Task: estimate the LDA result for monoclinic (P21/c) HfO2 with Al on 6.25% of the cation sites, Gd on 6.25% of the cation sites and compensating vacancies on 3.12% of the O sites (stress-free, one quasi-random Hf28Al2Gd2O62 cell) (remark: not checked against measurements).
Answer: average ion-clamped dielectric constant ε∞ 4.79

Q: What does PBEsol give for Zn/W co-doped tetragonal ZrO2 (P42/nmc) with 6.25% Zn and 6.25% W on the cation sites (no applied stress, one SQS realization with cell contents Zr28Zn2W2O64) (remark: not checked against measurements; the tetragonal cell is distorted, and is tetragonal only on average)?
A: The average ion-clamped dielectric constant ε∞ is 5.60.

Q: What does LDA give for monoclinic (P21/c) Hf0.5Zr0.5O2 with Sc on 9.38% of the cation sites and P on 9.38% of the cation sites (stress-free, one quasi-random Hf13Zr13Sc3P3O64 cell) (remark: not checked against measurements)?
A: The average ion-clamped dielectric constant ε∞ is 4.85.

Task: estimate the r²SCAN+rVV10 result for tetragonal (P42/nmc) HfO2 with Sc on 12.5% of the cation sites and Mo on 6.25% of the cation sites (stress-free, one quasi-random Hf26Sc4Mo2O64 cell) (remark: not checked against measurements; the tetragonal cell is distorted, and is tetragonal only on average).
Answer: average ion-clamped dielectric constant ε∞ 4.90

Q: What does PBEsol give for tetragonal Hf0.5Zr0.5O2 (P42/nmc) doped with nitrogen on 3.12% of the anion sites, charge-balanced by oxygen vacancies on 1.56% of the O sites (coherent with the (001) plane of the polar phase at -2% biaxial strain, in its own most stable orientation, one SQS supercell (Hf16Zr16O61N2)) (remark: not checked against measurements; the tetragonal cell is distorted, and is tetragonal only on average)?
A: The average ion-clamped dielectric constant ε∞ is 5.48.

Task: estimate the LDA result for tetragonal ZrO2 (P42/nmc) with Al at 12.5% of cation sites, vacancies on 3.12% of O sites for charge compensation, and the dopants clustered on neighbouring sites (fully relaxed Zr28Al4O62 supercell) (remark: not checked against measurements; the tetragonal cell is distorted, and is tetragonal only on average).
Answer: average ion-clamped dielectric constant ε∞ 5.22

Task: estimate the PBEsol result for Hf0.25Zr0.75O2:Y (Pca2₁, 6.25% cation-site substitution, 1.56% of O sites vacant for charge balance) (no applied stress, one SQS realization with cell contents Zr23Hf7Y2O63) (remark: not checked against measurements).
Answer: average ion-clamped dielectric constant ε∞ 5.33

Q: What does r2SCAN give for monoclinic HfO2, space group P21/c, with La on 3.12% and V on 3.12% of cation sites (no applied stress, one SQS realization with cell contents Hf30LaVO64) (remark: not checked against measurements)?
A: The average ion-clamped dielectric constant ε∞ is 4.67.

Q: What does HSE06 give for Ga/V co-doped tetragonal ZrO2 (P42/nmc) with 3.12% Ga and 3.12% V on the cation sites (no applied stress, one SQS realization with cell contents Zr30GaVO64) (remark: not checked against measurements)?
A: The average ion-clamped dielectric constant ε∞ is 4.74.

Task: estimate the PBEsol result for Y/V co-substituted Pca2₁ HfO2 (Y on 3.12% of cation sites, V on 3.12% of cation sites) (no applied stress, one SQS realization with cell contents Hf30YVO64) (remark: not checked against measurements).
Answer: average ion-clamped dielectric constant ε∞ 5.27

Task: estimate the HSE06 result for HfO2:Ho (Pca2₁, 18.8% cation-site substitution, 4.69% of O sites vacant for charge balance) (no applied stress, one SQS realization with cell contents Hf26Ho6O61) (remark: not checked against measurements; the polar phase is strongly distorted).
Answer: average ion-clamped dielectric constant ε∞ 4.27